DFT results

compound	symmetry	theory	remark	computed band gap [eV]
Hf6CI12	R-3	r2SCAN	-	0.40
Rh3AgIn4	Im-3m, No. 229	r2SCAN+rVV10	-	0.00
CaCl2-type CaBr2	-	HSE06	-	5.93
Mg5Ge2N6	Pmma	HSE06	-	2.71
LiHoMgWN4	Pc	HSE06	4f levels left out	3.80
PuV4O12	Pbcn, No. 60	HSE06	-	3.32
ZrGeO4	I41/a	DD-r2SCANH with spin-orbit coupling	-	6.68
RhCuAl3	P3m1, No. 156	r2SCAN	-	0.00
VW6O12	R3, No. 146	HSE06	-	1.17
GaHf2TaO8	I-42m, No. 121	PBEsol	-	3.58
(NO2)SbF6	Cmmm, No. 65	HSE06	-	5.76
Sr2ScSbO6	P2_1/c, No. 14	HSE06	-	5.70
MgHf2RhPd2Sb3	P3m1, No. 156	r2SCAN	without spin-orbit coupling	0.14
Tl5SrTiNbSe8	P21	HSE06	-	2.34
Mg5Ga6O14	Pmma	HSE06	-	3.90
CsRhTe2	P63/mmc	HSE06	-	1.13